Simulation summary

Q: What does a mean-field microkinetic model on RPBE//rev-vdW-DF2 (worse than guessing on published processes) give for thermal (non-plasma) ALD of MoSi2 on the Mo/Si-terminated tetragonal MoSi2(110) surface, Mo(CO)6 first, then SiCl4, then H2 (doses: 10 Pa for 2 s then 100 Pa for 10 s then 100 Pa for 10 s, with 5 s purges) (remark: this model missed its lab check; growth from the precursor alone may be false; the model has no sink for the precursor's carbon, so any that stays limits growth; no growth of MoSi2; that may be false, as this functional puts deposition too far uphill)?
A: The net number of Mo atoms deposited per unit area per cycle at 100 °C is 0.00 atoms/nm², the net number of Si atoms deposited per unit area per cycle at 100 °C is -0.10 atoms/nm², the net number of Mo atoms deposited per unit area per cycle at 200 °C is 0.00 atoms/nm², the net number of Si atoms deposited per unit area per cycle at 200 °C is 0.00 atoms/nm², the net number of Mo atoms deposited per unit area per cycle at 300 °C is 0.00 atoms/nm² and the net number of Si atoms deposited per unit area per cycle at 300 °C is 0.00 atoms/nm².